| formula | case | theory | remark | result |
|---|---|---|---|---|
| substitutional germanium on an tantalum site in a-TaC | averaged over the different sites | RPBE on r2SCAN geometries | not checked against measurements; a learned potential made the glass; sites were chosen for an easy hop of the host's atom | ΔE‡ for the hop into a neighboring Ta vacancy 0.34 eV |
| substitutional lithium on an tantalum site in a-Ru<sub>37</sub>Ta<sub>37</sub>N<sub>26</sub> | averaged over the different sites | r2SCAN | not checked against measurements; a learned potential made the glass; other atoms move most in some hops; some hops end in hardly any well; only 2 sites gave a value; sites were chosen for an easy hop of the host's atom | ΔE‡ for the hop into a neighboring Ta vacancy 0.23 eV; vacancy-assisted diffusion activation energy measured from the Ta self-diffusion value (difference of migration barriers, less the binding to the vacancy) -1.03 eV |
| substitutional gallium on an tantalum site in a-Ta<sub>75</sub>Si<sub>25</sub> | averaged over the different sites | RPBE on r2SCAN geometries | not checked against measurements; a learned potential made the glass; some hops end in hardly any well; only 2 sites gave a value; sites were chosen for an easy hop of the host's atom | ΔE‡ for the hop into a neighboring Ta vacancy 0.44 eV; vacancy-assisted diffusion activation energy measured from the Ta self-diffusion value (difference of migration barriers, less the binding to the vacancy) 0.07 eV |